Simulation summary

Compound  System  Method  min. d(Co–La), adsorbate Co to surface La [Å]  min. d(O–La), adsorbate O to surface La [Å]  min. d(C–O), adsorbate C to surface O [Å]  Largest adsorption-induced change in Co-C bond length [Å]  Largest adsorption-induced change in C-O bond length [Å]  Maximum adsorption-induced C–C bond length change [Å]
CoCp(CO)2 adsorbed on bare hexagonal La2O3(0001)  coverage 0.83 per nm², intact  r²SCAN+rVV10  3.22  2.50  1.37  0.139  0.107  -0.029